Calculated properties

PdPt31S32 [Immm]; r²SCAN; volume: 18.7 Å³/atom
ordered PbZr0.75Ti0.25O3 [Pm]; HSE; theoretical band gap: 3.92 eV
Sr5Nb4O15 [P-3m1], (0001) surface; r2SCAN+rVV10; surface energy: 1.08 J/m2
CuGa5Se8 [P-42m]; an optimally tuned hybrid (PBE-based); tuned share of exact exchange at short range: 32.1 %; spread of the Wannier function that it's tuned on: 2.35 Å²